BaIrPdO6 (P312), neutral H interstitial, 27-atom cell, from the pure elements by DFT-r2SCAN => ΔEf -1.12 eV
Cu₃Na₂FrP₂ (#166), P_Cu[0], supercell size: 32 atoms, reference: pure elements by DFT-r2SCAN => ΔEf 1.58 eV
PtWNb₁₄ (#65), Cᵢ[0], supercell size: 32 atoms, reference: pure elements by PET-OMAD-S (machine-learned potential) => ΔEf -0.41 eV
Ti₄LaBa₃O₁₂ (#123), V_Ba[0] (site 1 of 3), supercell size: 40 atoms, reference: pure elements by DFT-HSE06 (remark: doubtful: it includes the strain energy of another functional's geometry) => ΔEf 2.78 eV
Ga₆RhY₂ (#147), V_Y[0], supercell size: 27 atoms, reference: pure elements by optB88-vdW (remark: doubtful: it includes the strain energy of another functional's geometry) => ΔEf 2.49 eV
CdZn6O7 (C2), neutral H interstitial, 28-atom cell, from the pure elements by DFT-r2SCAN => ΔEf 0.92 eV
Y₂Ge₂Bi (#127), V_Y[0], supercell size: 30 atoms, reference: pure elements by DFT-PBEsol (remark: doubtful) => ΔEf 2.42 eV
SnAgAu₂ (#123), V_Au[0], supercell size: 32 atoms, reference: pure elements by BLYP (remark: doubtful: it includes the strain energy of another functional's geometry) => ΔEf -0.36 eV
Ba2Ag3In6 (P31m), neutral In-on-Ba antisite, 33-atom cell, from the pure elements by DFT-r2SCAN => ΔEf 2.52 eV
ZnNi₄Y₂As₃ (#115), V_Y[0], supercell size: 30 atoms, reference: pure elements by DFT-PBEsol => ΔEf 4.35 eV
In₂RhMg₆ (#157), Rh_In[0], supercell size: 54 atoms, reference: pure elements by DFT-PBEsol => ΔEf -0.23 eV
Mo₅S₆Se₄ (#8), Sᵢ[0], supercell size: 30 atoms, reference: pure elements by HSE06+D3(BJ) (remark: doubtful: it includes the strain energy of another functional's geometry) => ΔEf 2.81 eV
Zn₃Cd₄S₆Se (#160), V_Cd[0] (site 2 of 4), supercell size: 42 atoms, reference: pure elements by GAM (remark: doubtful: it includes the strain energy of another functional's geometry) => ΔEf 3.37 eV
InAl5P2As4 (P1), neutral In-on-Al antisite (site 4 of 5), 24-atom cell, from the pure elements by MS0 (remark: doubtful: it includes the strain energy of another functional's geometry) => ΔEf 0.98 eV
SnHgSr (#36), V_Hg[0], supercell size: 24 atoms, reference: pure elements by PET-MAD-S 1.6 (machine-learned potential) => ΔEf 1.24 eV
Al₃Cu₂NiIr₂ (#35), Ir_Cu[0], supercell size: 32 atoms, reference: pure elements by DFT-PBEsol => ΔEf 0.00 eV